crystal & space group & system & theory & remark & formation energy [eV] \\
\hline
Mn5Co3 & Cmmm & neutral Co vacancy (next to 4 Co and 8 Mn), 32-atom cell, Co-rich & MACE-MPA-0 (machine-learned potential) & - & 1.70 \\
Ga8PAs7 & Fmm2 & neutral As-on-Ga antisite (site 2 of 4), 32-atom cell, from the pure elements & DFT (LDA) & doubtful: it includes the strain energy of another functional's geometry & 2.03 \\
Ca$_{5}$SbP$_{2}$ & I4/mcm, #140 & neutral antisite Sb on the Ca sublattice (3-fold site), 32-atom cell, chemical potentials of the pure elements & DFT (PBEsol) & - & 1.85 \\
In$_{2}$Ga$_{2}$PAs$_{3}$ & Fmm2, #42 & neutral In vacancy, 32-atom cell, chemical potentials of the pure elements & hybrid DFT (HSE06) & doubtful: it includes the strain energy of another functional's geometry & 4.24 \\
TiPt$_{2}$Al & P4/mmm, #123 & neutral antisite Al on the Ti sublattice, (001) biaxial strain ε = -1%, 48-atom cell, relative to the pure elements & optB88-vdW & doubtful: it includes the strain energy of another functional's geometry & 0.54 \\
VCoPt14 & P4/mmm & neutral Pt vacancy (site 4 of 5), 32-atom cell, from the pure elements & MACE-MPA-0 (machine-learned potential) & - & 1.26 \\
VCo$_{2}$Ga$_{3}$ & P4/mmm, #123 & neutral antisite Co on the vanadium sublattice, 24-atom cell, chemical potentials of the pure elements & r2SCAN+rVV10 & doubtful & 0.33 \\
Ca$_{3}$PdAg$_{2}$ & P4/mmm, #123 & neutral Ca vacancy (14-fold site), 24-atom cell, chemical potentials of the pure elements & DFT (LDA) & doubtful: it includes the strain energy of another functional's geometry & 1.93 \\
LaYGa$_{2}$Al$_{2}$ & P-3m1, #164 & neutral La self-interstitial, 24-atom cell, chemical potentials of the pure elements & AM05 & doubtful: it includes the strain energy of another functional's geometry & 1.27 \\
Mg$_{2}$ScZn & F-43m, #216 & neutral Mg vacancy (next to 4 Mg and 4 Zn), 32-atom cell, chemical potentials of the pure elements & MACE-MPA-0 (machine-learned potential) & - & 1.00 \\
SrRh$_{2}$P$_{2}$ & I4/mmm, #139 & neutral P self-interstitial, 25-atom cell, chemical potentials of the pure elements & SevenNet-l3i5 (machine-learned potential) & - & 1.03 \\
SrRhAuGa$_{2}$ & P4/nmm, #129 & neutral antisite Ga on the Sr sublattice, 30-atom cell, chemical potentials of the pure elements & hybrid DFT (HSE06) & doubtful: it includes the strain energy of another functional's geometry & 2.50 \\
Ti$_{3}$ZnO & Cmcm, #63 & neutral O vacancy, 30-atom cell, chemical potentials of the pure elements & hybrid DFT (HSE06) & doubtful: it includes the strain energy of another functional's geometry & 5.94 \\
Hf$_{2}$NbAl & P4/mmm, #123 & neutral antisite Nb on the Hf sublattice, 32-atom cell, chemical potentials of the pure elements & PET-OMat-S (machine-learned potential) & - & 0.12 \\
Sr$_{2}$Zr$_{2}$Sb$_{2}$OF$_{2}$ & I4/mmm, #139 & neutral Sr vacancy, 36-atom cell, chemical potentials of the pure elements & DFT (r2SCAN) & - & 3.93 \\
Ba$_{2}$Au$_{4}$ZnGe$_{3}$ & P-4m2, #115 & neutral antisite Zn on the Au sublattice (site 2 of 3), 30-atom cell, chemical potentials of the pure elements & BEEF-vdW & doubtful: it includes the strain energy of another functional's geometry & 0.07 \\
Mg$_{3}$Y$_{3}$CuZnGa & P3, #143 & neutral Y vacancy, 27-atom cell, chemical potentials of the pure elements & hybrid DFT (HSE06) & doubtful: it includes the strain energy of another functional's geometry & 3.25 \\
Sr$_{2}$La$_{4}$Sn$_{3}$O$_{2}$ & I4/mmm, #139 & neutral antisite Sr on the La sublattice, 33-atom cell, chemical potentials of the pure elements & DFT (r2SCAN) & - & 0.57 \\
NiSe & P-3m1, #164 & neutral Se vacancy, Ni-rich environment, 36 atoms per supercell & hybrid DFT (HSE06) & doubtful: it includes the strain energy of another functional's geometry & 1.46 \\
VZn$_{3}$Ga$_{3}$ & R-3m, #166 & neutral antisite Zn on the vanadium sublattice, 28-atom cell, chemical potentials of the pure elements & DFT (LDA) & doubtful: it includes the strain energy of another functional's geometry & 2.54 \\
BaNi4Ga6 & P-6m2 & neutral H interstitial, 33-atom cell, from the pure elements & MACE-MPA-0 (machine-learned potential) & doubtful: a label or description may not fit the structure that was computed & -0.11 \\
Rb$_{3}$CrH$_{6}$ & Fm-3m, #225 & neutral Rb vacancy (12-fold site), 40-atom cell, chemical potentials of the pure elements & PET-OMat-S (machine-learned potential) & - & 1.20 \\
Ba$_{2}$OsInO$_{6}$ & Fm-3m, #225 & neutral antisite Ba on the In sublattice, 40-atom cell, chemical potentials of the pure elements & GAM & not the ground state; doubtful: it includes the strain energy of another functional's geometry & 1.27 \\
FrAuSe & Cmcm, #63 & neutral Au self-interstitial, 24-atom cell, chemical potentials of the pure elements & DFT (LDA) & doubtful: it includes the strain energy of another functional's geometry & 1.32 \\
SrHfO$_{3}$ & R-3, #148 & neutral Li in an interstitial position, 30-atom cell, chemical potentials of the pure elements & DFT (PBEsol) & doubtful & 0.85 \\
Nb$_{3}$W$_{3}$Mo$_{2}$ & Immm, #71 & neutral N in an interstitial position, 32-atom cell, chemical potentials of the pure elements & hybrid DFT (HSE06) & doubtful: it includes the strain energy of another functional's geometry & -0.69 \\
La$_{2}$HfZrO$_{7}$ & Imma, #74 & neutral Hf vacancy, 44-atom cell, chemical potentials of the pure elements & DFT (r2SCAN) & - & 18.13 \\
Ba$_{2}$AgIn$_{3}$Sn$_{4}$ & P-4m2, #115 & neutral In vacancy (4-fold site), 30-atom cell, chemical potentials of the pure elements & r2SCAN+SOC & doubtful: it includes the strain energy of another functional's geometry & 0.08 \\
W$_{2}$SSe$_{3}$ & P3m1, #156 & neutral antisite Se on the S sublattice (site 2 of 2), 48-atom cell, chemical potentials of the pure elements & r2SCAN+rVV10 & - & 0.50 \\
Mg$_{2}$Au$_{3}$Ag$_{4}$ & C2/m, #12 & neutral antisite Au on the Mg sublattice, 36-atom cell, chemical potentials of the pure elements & PET-OMat-S (machine-learned potential) & - & 0.95 \\
Cd$_{6}$ZnS$_{4}$Se$_{3}$ & R3m, #160 & neutral Cd vacancy (site 4 of 6), 42-atom cell, chemical potentials of the pure elements & hybrid DFT (HSE06) & doubtful: it includes the strain energy of another functional's geometry & 5.06 \\
Rb$_{2}$KCu$_{3}$As$_{2}$ & R-3m, #166 & neutral Rb self-interstitial, 32-atom cell, chemical potentials of the pure elements & hybrid DFT (HSE06) & doubtful: it includes the strain energy of another functional's geometry & 2.73 \\